r2SCAN+rVV10 gives BaSrInO$_{3}$Cl in P4/nmm, no. 129 a bulk modulus K of 85 GPa. PBEsol predicts that K$_{3}$BeF$_{5}$ in I4/mcm, no. 140 has a bulk modulus K of 33 GPa. r2SCAN predicts that Re$_{4}$TcC$_{3}$ in Cmcm, no. 63 has a bulk modulus K of 405 GPa. r2SCAN predicts that ScHf$_{4}$C$_{5}$ in I4/m, no. 87 has a bulk modulus K of 226 GPa.